Calculated properties

Calculations on Sc2InSn (P4/mmm) with DFT-r2SCAN yield a scandium 3d density of states at the Fermi energy per eV per scandium atom of 0.78, an indium 5s density of states at the Fermi energy per eV per indium atom of 0.081, an indium 5p density of states at the Fermi energy per eV per indium atom of 0.28, a tin 5s density of states at the Fermi energy per eV per tin atom of 0.056 and a tin 5p density of states at the Fermi energy per eV per tin atom of 0.23.
With DFT-r2SCAN, we obtain for Sr3Cu2Al9 (Immm) a strontium 4d density of states at the Fermi energy per eV per strontium atom of 0.54, a copper 3d density of states at the Fermi energy per eV per copper atom of 0.074 and an aluminum 3p density of states at the Fermi energy per eV per aluminum atom of 0.27.